Computed values

Ti₄C₂BiS (#187); DFT (r2SCAN); interband ε2 (0.5 eV): 51; interband ε2 (0.75 eV): 42; interband ε2 (1 eV): 36; interband ε2 (1.25 eV): 25; interband ε2 (1.5 eV): 22; interband ε2 (2 eV): 17
ZrFeF₆ (#71); GW (G0W0 from r2SCAN); calculated least direct gap: 4.90 eV; calculated band gap with spin-orbit coupling: 4.86 eV; quasiparticle weight at valence top: 0.69; quasiparticle weight at conduction bottom: 0.71
Zn₂CoMg (#139); DFT (r2SCAN); interband ε2 (0.5 eV): 7.1; interband ε2 (0.75 eV): 15; interband ε2 (1 eV): 21; interband ε2 (1.25 eV): 32; interband ε2 (1.5 eV): 32; interband ε2 (2 eV): 28
Sn₂ZnK₂Se₆ (#130); r2SCAN+rVV10; mean electron mass: 0.64 electron masses
AlCo₆Mn₅ (#65); DFT (r2SCAN); states at the Fermi level per eV per atom of its element (Mn 3d): 0.57; states at the Fermi level per eV per atom of its element (Co 3d): 0.55; states at the Fermi level per eV per atom of its element (Al 3p): 0.15
Cu2FeSnS4 (I-42m); DFT (r2SCAN); Curie Weiss temperature: -108 K
InRhLa₂ (#62); DFT (r2SCAN); mean Bader charge (La): 1.24 e; mean Bader charge (Rh): -1.59 e; mean Bader charge (In): -0.89 e
YScRu4 (F-43m); DFT (r2SCAN); energy of formation: -0.31 eV per atom
WNb₆Ta (#123); DFT (r2SCAN); reflectance (450 nm): 55 %; reflectance (550 nm): 53 %; reflectance (633 nm): 54 %; reflectance (650 nm): 55 %
Nb5Mo4Ni (P4/mmm); DFT (r2SCAN); plasma frequency: 4.62 eV; rms Fermi velocity: 4.17 ×10⁵ m/s; resistivity times mean free path: 11.3 ×10⁻¹⁶ Ω m²; lowest plasma frequency: 3.72 eV; highest plasma frequency: 5.01 eV; resistivity times mean free path along best axis: 9.53 ×10⁻¹⁶ Ω m²
Pd₃Rh₃Hf₂ (#47); DFT (r2SCAN); elastic constant (C44): 129 GPa; elastic constant (C55): 130 GPa; elastic constant (C66): 126 GPa
RbCd3V3O11 (P21/c); DFT (r2SCAN); electrons per atom (filled shells, Rb 4p): 6.0; band centre from the valence band top (filled shells, Rb 4p): -8.21 eV; electrons per atom (filled shells, Cd 4d): 9.9; band centre from the valence band top (filled shells, Cd 4d): -6.11 eV; electrons per atom (filled shells, V 3d): 3.0; band centre from the valence band top (filled shells, V 3d): -2.95 eV